| Formula | Space group | System | Method | Remark | Result |
|---|---|---|---|---|---|
| [Co(C$_{2}$H$_{3}$O$_{2}$)$_{2}$(H$_{2}$O)$_{4}$]⁺ in aqueous solution | - | octahedral, singlet, ligand bound by 2 carboxyl O; ligand, in any protonation state: acetate | B3LYP-D4/C-PCM with 12 explicit outer waters | - | avg. d(Co–O_carboxyl) 1.909 Å; average Co–O distance to the coordinated water molecules 1.927 Å; n$_{HB}$ donated to outer-shell waters 6; number of H-bonds accepted from outer-shell waters 5 |
| bilayer of GaSe-type Ga2SeTe (Te-Ga-Ga-Se from the bottom) on SnSe2 in AbC AccA stacking | - | site order bottom to top, uppercase = anion, coherently strained layers | rev-vdW-DF2 | not checked against measurements; rough, as the gap is nearly or fully closed; sensitive to the choice of valence shells | spacing of the atomic planes bounding the van der Waals gap 3.159 Å |
| monoclinic HfO2 | P21/c | S on O's site next to W on Hf's site, charge +1, spin 1/2, on the O site with 4 Hf at a mean 2.20 Å, about C1 symmetry, nucleus: O with 1 W at 1.95 Å and 2 Hf at 2.10 Å, 1.95 Å from the atom with the most spin | PBEsol on HSE06 geometries | the sign means little, as η is near 1 | e²qQ/h for ¹⁷O -1.79 MHz |
| polar Pca2_1 ZrO$_{2}$(001) slab between the (110) faces of two molybdenum electrodes shorted together | - | 8 cation planes, bcc Mo electrodes strained to the film, abrupt interfaces, single domain, P relative to cubic fluorite, top interface with 1/2 O removed and 1/2 N added per outermost cation, P pointing toward the top interface | RPBE on r2SCAN+rVV10 geometries | not checked against measurements | out-of-plane E-field in the film (negative if depolarizing) -3.6 MV/cm |
| gaseous Ru(Me-amd)2 | - | name: bis(N,N'-dimethylacetamidinato)ruthenium | binary-encounter-Bethe (BEB) theory on G0W0 levels//ωB97X-D3(BJ) | not checked against measurements | peak total electron-impact ionisation cross-section 41.0 Å²; electron energy at which the ionization cross section peaks 72 eV |
| F⁻-induced Si-N bond cleavage of SiF$_{2}$-NH within the SiF$_{2}$NH(SiH$_{2}$NH) ring in aqueous solution, modelling silicon nitride | - | associative attack at 1 molar etchant, with 3 more water molecules included explicitly | ωB97M-V/SMD//B3LYP-D4 | this method missed its lab check; ωB97M-V's Si-N barriers are far below those from measured etch rates | gas-phase electronic energy term in the Gibbs free energy barrier ΔG‡ at 25 °C -58.9 kJ/mol; continuum solvation contribution to ΔG‡ at 25 °C 33.2 kJ/mol; zero-point energy contribution to the Gibbs free energy of activation at 25 °C 5.8 kJ/mol; thermal enthalpy term ΔH‡_therm of the Gibbs energy of activation at 25 °C 0.6 kJ/mol; −TΔS‡ at 25 °C 50.8 kJ/mol |
| N adatom on Rh(111) at an initial EtCp coverage of 1.9 nm⁻² | - | in-plane cell area 1.57 nm² | r2SCAN+rVV10//rev-vdW-DF2 | the same calculation in rev-vdW-DF2 missed its lab check on clean surfaces; the slab's lower magnetic state isn't used | formation energy w.r.t. NH$_{3}$(g) + H$_{2}$(g) 0.42 eV |
| wurtzite AlN | P63mc | Ti on Al's site next to Y on Al's site, charge -1, spin 1, about Cs symmetry, nucleus: Ti with 5 N at 2.04 to 2.69 Å, part of the defect and with the most spin | DD-PBE0 on HSE06 geometries | transition-metal guests' couplings missed their lab check; the orbital term is left out, and may be large | ⁴⁷Ti anisotropic hyperfine coupling b (A∥ = a + 2b) -5.41 MHz |
| C | Fd-3m, no. 227 | (V$_{C}$–O$_{C}$) defect complex, total magnetic moment 1 μB for q = +1 and 2 μB for q = 0 | HISS | may be a broken-symmetry spin state; such values missed their lab check | FWHM at 0 K of the luminescence from electron capture by a centre of charge +1 0.23 eV; photoluminescence linewidth at 0 K for recombination of a valence-band hole with the defect in charge state 0 0.26 eV |
| ZnTe | F-43m | Ge on Zn's site, neutral, 1e20 defects/cm³, 300 K, relaxation-time approximation | HSE06 (partly with r2SCAN force constants) + T-matrix and Boltzmann transport | the same calculation in r2SCAN missed its lab check; from a small supercell, whose images affect the defect strongly | phonon frequency at 50% thermal conductivity accumulation 1.6 THz; cutoff phonon mean free path for 50% accumulation of κ$_{lat}$ 66 nm |
| decomposition of SiHI$_{2}$* to SiI$_{2}$* + H* over silicon-terminated Mo$_{3}$Si(110) with preadsorbed fluorine (14.8 atoms/nm²) | - | in-plane cell area 1.35 nm² | RPBE//rev-vdW-DF2 | the surface itself rearranges; the layer rearranges into a lower form than its reference; the layer has a lower arrangement that the search missed; the layer rearranges into a higher form than its reference, and a lower one may exist; may include a further rebuilding of the surface | reverse activation energy relative to the separately adsorbed products 1.14 eV |
| the reaction CNH2* → NH2* + C* on Al-terminated NiAl(100) | - | - | rev-vdW-DF2 | this method missed its lab check | forward activation barrier from the adsorbed reactant 0.47 eV |